Computed values

According to kinetic Monte Carlo on BEEF-vdW (Quantum ESPRESSO), O/Pt(111) after exposure to 1000 L of O2 at 250 K has an oxygen coverage θ_O of 0.21 ML.
At the PET-MAD (a learned potential, unrelaxed) level, In for Ge in the film (site 17, with 5 Ti, 1 Ge and 3 Si as neighbours) at a contact of amorphous Ti0.50(Si,Ge)0.50 on Si0.5Ge0.5, wide sample 3 shows a dopant segregation energy referenced to the bulk of 0.872 eV.
At the ωB97M-V (PySCF, def2-TZVPD) level, the insertion of Al(CH3) into H3Si-SiH3 shows a ΔE‡_ins of 89.51 kJ mol⁻¹, a ΔE_rxn of -100.85 kJ mol⁻¹ and a singlet-triplet energy gap ΔE_ST of the attacker of 223.58 kJ mol⁻¹.
According to r²SCAN (our DFT code, unrelaxed), silicon contacted by amorphous Ti0.50Si0.50 (sample 11) with B in place of Si at site 1 of plane 3 (4 neighboring Si atoms) has a dopant segregation energy referenced to the bulk of -0.707 eV and a shift in the Schottky barrier for electrons of 0.263 eV.
According to r²SCAN (VASP, on a learned potential's structure, coarse mesh), a Σ9(221) grain boundary in Cu with C at interstitial sites 2 and 3 and substitutional C at the loose site has an average segregation energy per defect of -1.01 eV and a grain-boundary energy γ_GB of -1.68 J/m2.
According to a tunnelling model on r²SCAN (VASP, relaxed, force limit: 0.01), substitutional Sb on Si site 5 (1 Ti and 4 Si neighbours) in plane 1 of the a-Ti0.50Si0.50/Si contact (wide sample 6) has a log base 10 of the area-specific contact resistance in Ω cm² of -9.22.
At the a tunnelling model on r²SCAN (VASP, relaxed, k points: 6) level, silicon contacted by amorphous Zr0.50Si0.50 (sample 1) with Ga in place of Si at site 1 of plane 4 (4 neighboring Si atoms) shows a log base 10 of the area-specific contact resistance in Ω cm² of -9.36.
According to r²SCAN (VASP, relaxed, arrangements: 3), an elementary Ge diffusion step along the Si⁰–C–O linkage (substitutional C at the Si²⁺ position) at the interface between (001)-oriented silicon and SiO2, strained by +4.0% (structural model B, entry 12, with Si–Si of 2.34 Å and Si–O–Si of 138°) has a formation energy referenced to the atom in crystalline Si of 2.75 eV and a hop reaction energy (E_FS − E_IS) of -2.96 eV.
At the HSE06 with spin–orbit coupling (our DFT code) level, B substituting for Ge in the film of an amorphous Ti0.33(Si,Ge)0.67 contact on Si0.5Ge0.5 (site 1, 1 Ti and 4 Ge neighbors, sample 2) shows a dopant segregation energy referenced to the bulk of -0.0139 eV and a shift in the Schottky barrier for electrons of 0.120 eV.
According to BEEF-vdW (Quantum ESPRESSO), O* on Co(0001) has an adsorption energy of oxygen at a coverage of 1/4 ML of -2.62 eV, an incremental adsorption energy of O from 1/4 to 1/2 ML coverage of -1.65 eV, a ΔE_ads(O, 1/2 → 1 ML) of -0.893 eV, a ΔWF at 1/4 ML coverage of 0.68 eV and an O–surface stretching frequency at 1/4 ML of 497 cm-1.
According to PET-MAD (a learned potential), a (10-12) grain boundary in Ru with S for its roomy atom and S for its tight atom, in a 2-fold cell has an average segregation energy per defect of -0.414 eV, a grain-boundary energy γ_GB of 0.352 J/m2 and a GB excess volume of 0.905 Å.
At the PET-MAD (a learned potential) level, O2 on (0001)-oriented rhenium with an oxygen adlayer of 1/4 monolayer shows an activation energy for O2 dissociation of 0.00 eV and an energy change on dissociative chemisorption of O2 of -9.25 eV.
At the PET-MAD (a learned potential) level, a Σ3(111) grain boundary in Cu with C in hole 1 and O for its roomy atom, in a 6-fold cell shows an average segregation energy per defect of -0.23 eV, a grain-boundary energy γ_GB of -0.192 J/m2 and a GB excess volume of 0.461 Å.
According to PET-MAD (a learned potential), O hopping along Si³⁺-Si³⁺-O at a Si(001)/SiO2 interface, model B (entry 68: Si-Si 2.26 Å, Si-O-Si 167°) has a hop reaction energy (E_FS − E_IS) of 5.36 eV and a migration barrier of 5.70 eV.
According to PET-MAD (a learned potential), a Σ5(210) grain boundary in Cu with a vacancy at the loose site has an average segregation energy per defect of -1.12 eV and a GB excess volume of 0.230 Å.
According to LDA (VASP, on a learned potential's structure), a Σ3(111) molybdenum grain boundary modeled in a 2-fold supercell with an interstitial oxygen impurity at site 2 has an average segregation energy per defect of -2.46 eV and a grain-boundary energy γ_GB of 0.865 J/m2.
At the the mean of r²SCAN and BEEF-vdW level, oxygen on the Pt(111)-supported Ru monolayer following 1 L O2 exposure at 600 K shows an E_ads of the last O atoms of -3.15 eV and an E_ads,avg(O) of -3.08 eV.
According to a tunnelling model on r²SCAN (VASP, relaxed), sample 4 of Si0.5Ge0.5 contacted by amorphous Ti0.33(Si,Ge)0.67 with the Si atom at site 2 of plane 4 (adjacent to 3 Ge and 1 Si) replaced by Se has a log base 10 of the area-specific contact resistance in Ω cm² of -9.43.
According to PET-MAD (a learned potential), a Σ3(112) grain boundary in Mo with S in hole 1 and C in hole 2 and O in hole 3, in a 3-fold cell has an average segregation energy per defect of -0.79 eV, a grain-boundary energy γ_GB of -0.453 J/m2 and a GB excess volume of 0.779 Å.
At the r²SCAN (VASP, relaxed) level, P for Si in plane 2 (site 2, with 2 Ge and 2 Si as neighbours) at a contact of amorphous Ti0.50(Si,Ge)0.50 on Si0.5Ge0.5, sample 3 shows a dopant segregation energy referenced to the bulk of -0.791 eV, a shift in the Schottky barrier for electrons of -0.101 eV and a volume expansion caused by the dopant of 4.72 Å³.
According to PET-MAD (a learned potential), the S-doped Ir Σ7(123) GB (interstitial positions 1 and 2 occupied) has an average segregation energy per defect of -1.41 eV and a GB excess volume of 1.51 Å.
At the BEEF-vdW (Quantum ESPRESSO, free layers: 2, k points: 12, layers: 4) level, atomic oxygen on the Pd monolayer supported on Ir(111) at a strain of -2% shows an adsorption energy of oxygen at a coverage of 1/4 ML of -0.767 eV, an incremental adsorption energy of O from 1/4 to 1/2 ML coverage of 0.0342 eV, a ΔE_ads(O, 1/2 → 1 ML) of 1.29 eV, a ΔWF at 1/4 ML coverage of 0.89 eV and an O–surface stretching frequency at 1/4 ML of 462 cm-1.
At the PET-MAD (a learned potential, unrelaxed) level, Sn for Si in the film (site 6, with 9 Ti as neighbours) at a contact of amorphous Ti0.62Si0.38 on Si, sample 2 shows a dopant segregation energy referenced to the bulk of 0.13 eV.
At the PET-MAD (a learned potential) level, a Σ27(115) grain boundary in Cu with S at both interstitial site 1 and the loose substitutional site (2-fold supercell) shows an average segregation energy per defect of -0.536 eV, a grain-boundary energy γ_GB of 0.26 J/m2 and a GB excess volume of 1.37 Å.
According to PET-MAD (a learned potential), the 2-fold supercell of a Σ3(111) iridium boundary whose tight-site atom is replaced by Si has an average segregation energy per defect of -0.144 eV and a GB excess volume of 0.979 Å.
According to the mean of r²SCAN and BEEF-vdW, O2 on (110)-oriented niobium with an oxygen adlayer of 1/2 monolayer has an activation energy for O2 dissociation of 0.00 eV, an energy change on dissociative chemisorption of O2 of -8.25 eV and a surface work function φ prior to O2 adsorption of 5.01 eV.
According to r²SCAN (VASP, relaxed), Sb for Si in plane 3 (site 1, with 3 Ge and 1 Si as neighbours) at a contact of amorphous Ti0.50(Si,Ge)0.50 on Si0.5Ge0.5, sample 7 has a dopant segregation energy referenced to the bulk of -0.516 eV, a shift in the Schottky barrier for electrons of -0.862 eV and a volume expansion caused by the dopant of 8.99 Å³.
According to r²SCAN (VASP, on a learned potential's structure), Al hopping along Si⁰-Si²⁺-O at a Si(110)/SiO2 interface, model A (entry 66: Si-Si 2.34 Å, Si-O-Si 151°) has a formation energy referenced to the atom in crystalline Si of 2.64 eV and a migration barrier of 0.336 eV.
At the r²SCAN (VASP, relaxed, force limit: 0.01) level, germanium contacted by amorphous Ti0.50Ge0.50 (sample 1) with B in place of Ge at site 2 of plane 2 (4 neighboring Ge atoms) shows a dopant segregation energy referenced to the bulk of 0.213 eV, a shift in the Schottky barrier for electrons of 0.214 eV and a volume expansion caused by the dopant of -17.3 Å³.
At the LDA (SIESTA, on a learned potential's structure, single-ζ) level, a Ru (20-21) grain boundary with interstitial O at sites 1 and 2 and substitutional O at the tight site shows a resistance-area product of 1.194 fΩ m².
According to HSE06 (VASP), atomic oxygen on the Ru monolayer supported on Re(0001) at a strain of +1.5% has an adsorption energy of oxygen at a coverage of 1/4 ML of -3.07 eV.
According to PET-MAD (a learned potential, unrelaxed), sulfur incorporated in the film on the Si site surrounded by 6 Ti and 2 Si atoms (site 20) in wide sample 7 of silicon contacted with amorphous Ti0.50Si0.50 has a dopant segregation energy referenced to the bulk of -1.35 eV.